crystal  space group  system  method  remark  ΔH_f [eV/atom]  expt.
ordered Ta0.5Nb0.5N  Imm2  -  GGA-PBEsol  -  -1.34  -
BaIn4Sn3  P4/mmm  -  LDA  -  -0.21  -
ordered Ge0.75Si0.25  Cm  -  GGA-PBEsol  -  0.01  -
Mo1 S1 Se1  P-3m1  -  PET-MAD-S 1.6 (machine-learned potential)  doubtful: it includes the strain energy of another functional's geometry  -0.85  -
ordered Sn0.125Si0.875C  P3m1  -  SevenNet-0 (machine-learned potential)  -  -0.07  -
TaWB2  R-3m  -  PET-OMAD-S (machine-learned potential)  -  -0.43  -
ordered GeS0.5Se0.5  R-3m  -  r²SCAN  -  -0.14  -
Nb1 O4 Y1  P2/c  initially P2/c  WC  doubtful: it includes the strain energy of another functional's geometry  -3.26  -
Hf2 I1 P1 Sn2  P4mm  -  PET-OMat-S (machine-learned potential)  -  -0.28  -
4H-SiC  P63mc  started as P63mc (form 2)  GGA-PBEsol  -  -0.27  formation enthalpy = -66.6 kJ/mol (4H)
Co3 Fe2 Pt1  Cmmm  -  PET-OMat-S (machine-learned potential)  -  -0.03  -
Au1 Cu1 Ni4 Sn2  R-3m  -  r²SCAN  doubtful: it includes the strain energy of another functional's geometry  -0.09  -
B2 Co1 Fe1  P2_1/m  -  GGA-PBE  doubtful: it includes the strain energy of another functional's geometry  -0.37  -
Al2 B6 Ru1  R-3m  -  GGA-PBE  -  -0.02  -
ordered W0.5Mo0.5Se1.5Te0.5  P3m1  -  vdW-DF  doubtful: it includes the strain energy of another functional's geometry  -0.26  -
Al1 N3 Sc1 Y1  C2/m  -  optB88-vdW  doubtful: it includes the strain energy of another functional's geometry  -1.92  -
Ba3 Hf1 O9 Zr2  Cmmm  -  GGA-PBEsol  -  -3.39  -
Hf1 S2 Se2 Sn1  -  freestanding sheet  r²SCAN  -  -1.01  -
Mo1 Nb2 Si6  Immm  -  GGA-PBE  -  -0.47  -
Co3 Fe2 Pd1  P3m1  -  GGA-PBEsol  -  0.11  -
Ga5 In5 La2 Ni1  I-4m2  -  r²SCAN  -  -0.37  -
ordered Hf0.25Zr0.75O2  Pmm2  -  r²SCAN  doubtful: it includes the strain energy of another functional's geometry  -3.80  -
Cd3 Nb2 Sb4  P-43m  -  MACE-MPA-0 (machine-learned potential)  -  0.16  -
C2 Ta1 Ti1  P4/mmm  -  GGA-PBE  -  -0.83  -
Au1 Li1  R-3m  -  PBE+D3  doubtful: it includes the strain energy of another functional's geometry  -0.36  -
CdMgBr2I2  Pmm2  -  MACE-MPA-0+D3(BJ) (machine-learned potential)  -  -1.23  -
Al1 Au1 Cd1 O4  R3m  -  MACE-MPA-0 (machine-learned potential)  -  -1.33  -
InBAl2N4  P3m1  -  LDA  doubtful: it includes the strain energy of another functional's geometry  -0.95  -
Nb1 W3  P2/m  -  PET-OMAD-S (machine-learned potential)  -  -0.03  -
La1 O4 Ta1  R-3m  -  GGA-PBE  -  -3.06  -
Sn2PbSi5  Pm  -  r²SCAN  doubtful: it includes the strain energy of another functional's geometry  0.21  -
ordered In0.5Ga0.5As  P3m1  -  PBE+D3(BJ)  -  -0.20  -